Calculated properties

With revTPSS, we obtain for a neutral molybdenum antisite on the tungsten site in MoWTaN3 [P3m1] (24-atom cell, from the pure elements) (remark: doubtful: it includes the strain energy of another functional's geometry) an E_form of -0.51 eV.
With DFT-PBEsol, we obtain for nitrogen-site oxygen (next to 3 Al and 1 Sc) in AlScN2 [P3m1] (1 in 18) (remark: doubtful) a M_tot per cell of 0.480 μB and a maximum local spin moment of 0.040 μB.
Calculations on the Tl2ClBr (11-20) surface [R-3m] (9.1 Å film) with DFT (r2SCAN) yield a computed bandgap energy of 3.32 eV.
Calculations on Hf6C5 [C2/m] with SevenNet-0 (machine-learned potential) yield a Voigt–Reuss–Hill shear modulus of 111.6 GPa and a polycrystalline Young's modulus (Hill) of 284.0 GPa.